Computed values

r²SCAN+rVV10 run on initially bare rutile SnO2(110), after adsorbing 1.6 HBr per nm², 1.29 nm² cell (remark: from a provisional projection; sensitive to the slab's thickness) finished: mean ICOHP of the intact O–Sn back bonds before modification, for surface O bonded to 1 H of the added atoms = -6.07 eV, mean ICOHP of remaining oxygen–tin back bonds after the modification at surface O attached to 1 added H = -4.17 eV